Calculated properties

| crystal | symmetry | case | method | volume [Å³ per atom] |
|---|---|---|---|---|
| Pb3S2Te | P-3m1 | P3m1 order with 33% unlike pairs | GGA-PBEsol | 28.0 |